{"compound": "hcp Cd", "system": "+3% shear, axes [0001] and [11-20]", "method": "r2SCAN meta-GGA", "lowest optical phonon at the zone centre (negative if imaginary) [cm⁻¹]": 35.60}
{"compound": "beryllium zinc selenide (BeZn3Se4)", "space_group": "P-43m, no. 215", "method": "DFT (PBEsol)", "bulk modulus [GPa]": 69}
{"compound": "HfSiC2", "space_group": "P-4m2, no. 115", "system": "uniaxially strained by -3% along [100], zero transverse strain", "method": "DFT (PBE)", "energy relative to the unstrained cell [meV/atom]": 13.14, "uniaxial stress, positive in tension [GPa]": -10.20}
{"compound": "face-centered cubic Au", "method": "DFT (PBEsol)", "remark": "doubtful", "Poisson's ratio (Hill average)": 0.435, "longitudinal speed of sound in a polycrystal [km/s]": 3.280, "experimental value": "Poisson's ratio = 0.424 (fcc (A1)), longitudinal speed of sound = 3240 m/s, or 3.24 km/s (293 K, hard-drawn)"}